- tetragonal BrHSr [No. 129]: r2SCAN+rVV10 net magnetic moment 0.00 μB per atom
- rhombohedral BaCs3I5 [No. 167]: r2SCAN meta-GGA computed least direct gap 4.21 eV
- trigonal HOTi2 [No. 164]: r2SCAN meta-GGA net magnetic moment 0.00 μB per atom
- Cs2MoCl4 [P4/mmm]: HSEsol net magnetic moment 0.00 μB per atom